DFT results

2H-aluminum nitride, Mg-Zn pair (Mg_Al–Zn_Al), charge -1, spin 1/2, about Cs symmetry, nucleus: N with 4 Al at 1.88 to 1.90 Å, 2.95 Å from the atom with the most spin, mean of 2 alike by DD-PBE0 on HSE06 geometries => isotropic ¹⁴N hfcc 1.71 MHz, nitrogen-14 anisotropic hyperfine parameter (A∥ − a)/2 1.54 MHz, atomic spin population (Voronoi partitioning) 0.026 electrons
h-boron nitride, C-Si pair (C_N–Si_B), at the measured lattice, charge +1, spin 1/2, about Cs symmetry, nucleus: N with 3 B at 1.44 to 1.46 Å, 2.57 Å from the atom with the most spin, mean of 2 alike by PBEsol on HSE06 geometries => isotropic ¹⁴N hfcc 0.35 MHz, nitrogen-14 anisotropic hyperfine parameter (A∥ − a)/2 1.27 MHz, ¹⁴N nuclear quadrupole coupling constant -0.52 MHz, atomic spin population (Voronoi partitioning) 0.025 electrons